Computed values

VGeSi (F222), (010) in-plane biaxial strain of +2.4% by PBE => atomic volume 14.3 Å³ per atom
V2S3Se (P-6m2), +3% biaxial strain in the (0001) plane by r2SCAN+rVV10 => magnetic moment per atom 0.32 μB per atom
CaYSbS (P4/mmm) by WC => theoretical Eg 0.00 eV
Ba₂OsCdC₆ (Fm-3m) by PBEsol => atomic volume 15.9 Å³ per atom